DFT results

Task: estimate the PBEsol result for TiCu<sub>4</sub>Al (Cmmm) (remark: without LO-TO splitting).
Answer: maximum zone-center phonon frequency (no LO-TO splitting) 315 cm^-1

Q: What does PBEsol give for NiAu<sub>2</sub>Cu (Pmmm) (remark: doubtful: it relaxed to a cell whose proportions differ from the given one's by over 8%; without LO-TO splitting)?
A: The maximum zone-center phonon frequency (no LO-TO splitting) is 222 cm^-1.

Task: estimate the PBEsol result for cubic Cs<sub>2</sub>HfBr<sub>6</sub> (I4/m before relaxation) (remark: without LO-TO splitting).
Answer: maximum zone-center phonon frequency (no LO-TO splitting) 198 cm^-1

Task: estimate the PBEsol result for Ba<sub>2</sub>RuBO<sub>6</sub> (Fm-3m) (remark: not the ground state; doubtful; without LO-TO splitting).
Answer: maximum zone-center phonon frequency (no LO-TO splitting) 611 cm^-1

Task: estimate the PET-OMAD-S (machine-learned potential) result for Al5P2As2Sb (Imm2) (remark: without LO-TO splitting).
Answer: maximum zone-center phonon frequency (no LO-TO splitting) 426 cm^-1

Q: What does HSE06 give for BaCuIn (P-6m2) (remark: without LO-TO splitting)?
A: The maximum zone-center phonon frequency (no LO-TO splitting) is 124 cm^-1.

Q: What does PET-OMAD-S (machine-learned potential) give for TaAl<sub>3</sub> (P4/mmm) (remark: without LO-TO splitting)?
A: The maximum zone-center phonon frequency (no LO-TO splitting) is 326 cm^-1.

Q: What does PBEsol give for Be<sub>2</sub>CdSe<sub>2</sub>Te (Cmc2<sub>1</sub>) (remark: without LO-TO splitting)?
A: The maximum zone-center phonon frequency (no LO-TO splitting) is 508 cm^-1.

Task: estimate the r²SCAN result for Tl<sub>2</sub>CdZnF<sub>6</sub> (P4/mmm) (6 GPa) (remark: without LO-TO splitting).
Answer: maximum zone-center phonon frequency (no LO-TO splitting) 571 cm^-1

Task: estimate the r²SCAN result for MnIrPtAl (F-43m) (remark: without LO-TO splitting).
Answer: maximum zone-center phonon frequency (no LO-TO splitting) 289 cm^-1

Q: What does r²SCAN+D3(BJ) give for Mg2CdI6 (C2/m) (remark: without LO-TO splitting)?
A: The maximum zone-center phonon frequency (no LO-TO splitting) is 243 cm^-1.

Q: What does r²SCAN+D3(BJ) give for VTaCSe<sub>2</sub> (P3m1) (+1.5% equibiaxial strain in (11-20), other strain components zero) (remark: without LO-TO splitting)?
A: The maximum zone-center phonon frequency (no LO-TO splitting) is 581 cm^-1.